Compound  System  Functional  Remark  Electron-impact total ionization cross section (TICS) at 100 eV [Å²]  Electron-impact total ionization cross section (TICS) at 200 eV [Å²]  Electron-impact total ionization cross section (TICS) at 500 eV [Å²]  Electron-impact total ionization cross section (TICS) at 1000 eV [Å²]
gaseous GaH2(OiPr)  name: dihydrido(isopropoxo)gallium  binary-encounter-Bethe (BEB) theory on G0W0 levels//ωB97X-D3(BJ)  not checked against measurements  14.1  11.5  7.05  4.39
gaseous YHCl2  name: dichlorohydridoyttrium  binary-encounter-Bethe (BEB) theory on G0W0 levels//ωB97X-D3(BJ)  not checked against measurements  11.4  8.71  4.95  2.96
gaseous SiMe(OMe)3  name: trimethoxy(methyl)silane  binary-encounter-Bethe (BEB) theory on G0W0 levels//ωB97X-D3(BJ)  not checked against measurements  19.9  16.2  9.67  5.90
gaseous SbOBr2  name: dibromooxoantimony  binary-encounter-Bethe (BEB) theory on G0W0 levels//ωB97X-D3(BJ)  not checked against measurements  13.2  10.0  5.70  3.40
gaseous NbEtCl4  name: tetrachloro(ethyl)niobium  binary-encounter-Bethe (BEB) theory on G0W0 levels//ωB97X-D3(BJ)  not checked against measurements  23.4  18.1  10.4  6.26
gaseous RhF3  name: rhodium trifluoride  binary-encounter-Bethe (BEB) theory on G0W0 levels//ωB97X-D3(BJ)  not checked against measurements  8.63  7.84  5.16  3.28
gaseous AlBr3(C2H4)  name: tribromo(ethylene)aluminium  binary-encounter-Bethe (BEB) theory on G0W0 levels//ωB97X-D3(BJ)  not checked against measurements  19.5  14.6  8.18  4.86
gaseous SiF2Br2  name: dibromodifluorosilane  binary-encounter-Bethe (BEB) theory on G0W0 levels//ωB97X-D3(BJ)  not checked against measurements  11.8  9.51  5.68  3.47
gaseous B(SiH3)Cl2  name: dichloro(silyl)borane  binary-encounter-Bethe (BEB) theory on G0W0 levels//ωB97X-D3(BJ)  not checked against measurements  12.3  9.30  5.25  3.13
gaseous PO(OMe)  name: methoxooxophosphorus  binary-encounter-Bethe (BEB) theory on G0W0 levels//ωB97X-D3(BJ)  not checked against measurements  8.93  7.37  4.46  2.73
gaseous N(OH)  name: hydroxonitrogen  binary-encounter-Bethe (BEB) theory on G0W0 levels//ωB97X-D3(BJ)  not checked against measurements  3.68  3.17  1.99  1.24
gaseous InMeBr2  name: dibromo(methyl)indium  binary-encounter-Bethe (BEB) theory on G0W0 levels//ωB97X-D3(BJ)  not checked against measurements  15.0  11.7  6.83  4.15
gaseous c-C2H4O  name: ethylene oxide  binary-encounter-Bethe (BEB) theory on G0W0 levels//ωB97X-D3(BJ)  not checked against measurements  6.72  5.53  3.34  2.05
gaseous RhCl2Br  name: bromodichlororhodium  binary-encounter-Bethe (BEB) theory on G0W0 levels//ωB97X-D3(BJ)  not checked against measurements; a ground state's spin is unsure  16.1  12.6  7.38  4.46
gaseous SiFClI2  name: chlorofluorodiiodosilane  binary-encounter-Bethe (BEB) theory on G0W0 levels//ωB97X-D3(BJ)  not checked against measurements  16.0  12.2  6.91  4.13
gaseous Ga(O2CH)3  name: tris(formato)gallium  binary-encounter-Bethe (BEB) theory on G0W0 levels//ωB97X-D3(BJ)  not checked against measurements  17.4  15.3  9.81  6.21
gaseous RhFCl2  name: dichlorofluororhodium  binary-encounter-Bethe (BEB) theory on G0W0 levels//ωB97X-D3(BJ)  not checked against measurements  12.7  10.5  6.39  3.92
gaseous Ta(iPr)Cl4  name: tetrachloro(isopropyl)tantalum  binary-encounter-Bethe (BEB) theory on G0W0 levels//ωB97X-D3(BJ)  not checked against measurements  26.0  20.1  11.6  6.97
gaseous TiH3(SH)  name: trihydrido(sulfanyl)titanium  binary-encounter-Bethe (BEB) theory on G0W0 levels//ωB97X-D3(BJ)  not checked against measurements  8.99  6.93  3.99  2.40
gaseous SiF3(StBu)  name: (tert-butanethiolato)trifluorosilane  binary-encounter-Bethe (BEB) theory on G0W0 levels//ωB97X-D3(BJ)  not checked against measurements  19.8  16.2  9.83  6.04
gaseous GaH(OMe)2  name: hydridodimethoxogallium  binary-encounter-Bethe (BEB) theory on G0W0 levels//ωB97X-D3(BJ)  not checked against measurements  12.9  10.8  6.76  4.25
gaseous HfCl3(NH2)  name: amidotrichlorohafnium  binary-encounter-Bethe (BEB) theory on G0W0 levels//ωB97X-D3(BJ)  not checked against measurements  16.3  12.7  7.34  4.42
gaseous TiCl3(OH)  name: trichloro(hydroxo)titanium  binary-encounter-Bethe (BEB) theory on G0W0 levels//ωB97X-D3(BJ)  not checked against measurements  15.0  11.9  6.99  4.24
gaseous SiFBr  name: bromofluorosilylene  binary-encounter-Bethe (BEB) theory on G0W0 levels//ωB97X-D3(BJ)  not checked against measurements  7.98  6.23  3.63  2.19
gaseous BeBr2  name: beryllium dibromide  binary-encounter-Bethe (BEB) theory on G0W0 levels//ωB97X-D3(BJ)  not checked against measurements  9.22  6.84  3.80  2.26